PBE+D3(BJ) run on rhombohedral NbS2 (R-3m, No. 166), freestanding sheet, 4 layers finished: calculated band gap = 0.00 eV [measured: bulk NbS2 (phase not stated): band gap = 0 eV (a metal, no gap)]
PET-OMAD-S (machine-learned potential) run on Sb4AsPS4 (Cm) finished: formation energy per atom = -0.18 eV atom⁻¹
r²SCAN run on Ta2NbVN4 (Cm), neutral V-on-Ta antisite (site 1 of 2), 24-atom cell finished: D(E) averaged from about 0.4 eV below to about 0.4 eV above E_F = 0.104 states/eV per atom
GGA-PBE run on orthorhombic TiSiO4(100) (Pmn21, No. 31), 8.4 Å film (remark: doubtful: it includes the strain energy of another functional's geometry) finished: surface energy per unit area = 1.22 J/m2
GGA-PBEsol run on ZrPt, slab model of the (001) surface, about 8 Å thick, with Ni for the outermost Pt finished: D(E) averaged from about 0.2 eV below to about 0.2 eV above E_F = 0.962 states/eV per atom
r²SCAN run on wurtzite CdTe, Va_Cd⁰ defect, 36-atom cell finished: mean outward displacement of first-shell atoms from the defect site = -0.202 Å, maximum host-atom displacement Δr_max = 0.252 Å
SevenNet-l3i5 (machine-learned potential) run on GaAlSb2 (R3m), (11-20) surface, 8.8 Å film finished: surface energy per unit area = 0.43 J/m2
GGA-PBEsol run on TiVSi4 (F222) finished: mean atomic volume = 13.1 Å3/atom
PET-OMat-S+D3(BJ) (machine-learned potential) run on trigonal Mg2ZnPAs (P3m1, No. 156), Va_P⁰ defect, 30-atom cell, from the pure elements finished: formation energy = 2.51 eV
MACE-MPA-0 (machine-learned potential) run on monoclinic ordered HgSe0.2Te0.8(010) (Cm, No. 8), 9.1 Å film finished: surface energy per unit area = 0.09 J/m2
GGA-PBEsol run on KSnAs (P63mc), (10-10) surface, 14.2 Å film (remark: doubtful: the cells may differ in a second way, such as a distortion that only some of them made, so their differences needn't come from the stated change) finished: surface energy per unit area = 0.62 J/m2
r²SCAN+SOC run on orthorhombic W2Nb2AsP3 (Fmm2, No. 42), W_Nb⁰ defect, 24-atom cell, from the pure elements (remark: doubtful: it includes the strain energy of another functional's geometry) finished: formation energy = 1.55 eV